Computed values

compound, symmetry, system, method, remark, result
Fe2GaAs, "P2_1, monoclinic", -, LDA, -, density of electronic states g(E) within roughly 0.2 eV on either side of the Fermi level 1.115 states/eV per atom
TaNbC, -, "(11-20) thin film, thickness t ≈ 9 Å", PBE, -, density of electronic states g(E) within roughly 0.2 eV on either side of the Fermi level 0.588 states/eV per atom
TiPdSi2, "Pmn2_1, orthorhombic", "(1 0 0) face, 3.9 Å thin film", LDA, -, density of electronic states g(E) within roughly 0.2 eV on either side of the Fermi level 0.685 states/eV per atom
MnCu, "R-3m, rhombohedral", "(10-10) face, 5.6 Å thin film", PBEsol, doubtful, density of electronic states g(E) within roughly 0.2 eV on either side of the Fermi level 1.305 states/eV per atom
NiAs-type CrSb, P63/mmc, "(10-10) surface, 13.7 Å film", r2SCAN+rVV10, -, density of electronic states g(E) within roughly 0.2 eV on either side of the Fermi level 0.394 states/eV per atom; spin polarisation in the vicinity of the Fermi level 67.61 %; highest spin moment of any atom 3.417 Bohr magnetons
VCo2Al, "Fm-3m, cubic", "(1 1 0) face, 6.0 Å thin film", r2SCAN, doubtful, density of electronic states g(E) within roughly 0.2 eV on either side of the Fermi level 0.614 states/eV per atom; spin polarisation in the vicinity of the Fermi level -26.68 %; highest spin moment of any atom 1.063 Bohr magnetons
Fe3Pt, -, "(111) thin film, approx. thickness 9 Å, Mn instead of the outermost Fe", PBEsol, -, density of electronic states g(E) within roughly 0.2 eV on either side of the Fermi level 1.080 states/eV per atom; spin polarisation in the vicinity of the Fermi level -61.69 %; highest spin moment of any atom 3.739 Bohr magnetons
ZrP2, "Pnma, orthorhombic", "(0 1 0) face, 5.2 Å thin film", BLYP, -, density of electronic states g(E) within roughly 0.2 eV on either side of the Fermi level 0.242 states/eV per atom
Mo2N, "R-3m, rhombohedral", "(10-11) face, 9.8 Å thin film", PBE, -, density of electronic states g(E) within roughly 0.2 eV on either side of the Fermi level 0.643 states/eV per atom
PdPt, "P4/nmm, tetragonal", -, r2SCAN, -, density of electronic states g(E) within roughly 0.2 eV on either side of the Fermi level 1.770 states/eV per atom
cubic CoSe2, Pa-3, "(001) surface, 8.8 Å film", r2SCAN, -, density of electronic states g(E) within roughly 0.2 eV on either side of the Fermi level 0.271 states/eV per atom; spin polarisation in the vicinity of the Fermi level 99.96 %; highest spin moment of any atom 1.123 Bohr magnetons
CuO, "P4_2/mmc, tetragonal", "(1 0 1) face, 5.1 Å thin film", RPBE, -, density of electronic states g(E) within roughly 0.2 eV on either side of the Fermi level 0.687 states/eV per atom